Calculated properties

wurtzite AlN (P63mc), Pd on Al's site, charge 0, spin 3/2, about C3v symmetry, nucleus: Al with 4 N at 1.87 to 1.90 Å, 3.11 Å from the atom with the most spin, mean of 3 alike | r²SCAN on HSE06 geometries | quadrupole coupling eQVzz/h of ²⁷Al: 2.43 MHz | net spin on the atom (in its Voronoi cell): 0.006 electrons
α-Al2O3 (R-3c), La on Al's site next to Zr on Al's site, charge 0, spin 1/2, about C3 symmetry, nucleus: Al with 6 O at 1.84 to 2.01 Å, 3.56 Å from the atom with the most spin, mean of 3 alike | DD-PBE0 on HSE06 geometries | quadrupole coupling eQVzz/h of ²⁷Al: -4.56 MHz | net spin on the atom (in its Voronoi cell): 0.001 electrons